{"formula": "TiNbO₄", "sg": "I4̄m2", "xc": "DFT (PBEsol)", "density of states N(E) averaged over approximately EF ± 0.2 eV [states/eV per atom]": 0.586, "spin polarisation near the Fermi level [%]": 53.89, "largest local spin magnetic moment μ_spin [μ_B]": 0.384}
{"formula": "ordered Mg₀.₅Zn₀.₅O", "sg": "P3m1", "case": "Fᵢ× defect, 36-atom cell, from the pure elements", "xc": "BLYP", "remark": "doubtful: it includes the strain energy of another functional's geometry", "defect formation energy [eV]": 0.01}
{"formula": "SnSSe", "sg": "P2₁/m", "case": "isolated sheet, 2 layers", "xc": "DFT (r2SCAN)", "ionisation energy [eV]": 6.35}
{"formula": "FeCo₃", "sg": "Pm3̄m", "xc": "DFT (PBEsol)", "atomic volume [A^3/atom]": 10.6}